Simulation summary

## Ag_Cu substitution at the CSL Σ5 (310)[001] symmetric tilt boundary in θ CuAl2, most energetically favourable site, 1 impurity atom per 0.91 nm²
r²SCAN results
distance from the Ag solute to the nearest Cu atom: 2.46 Å
distance from the Ag solute to the nearest Al atom: 2.62 Å
q_Bader of the Ag solute: -2.08 e
Voronoi volume of the Ag solute: 13.8 Å^3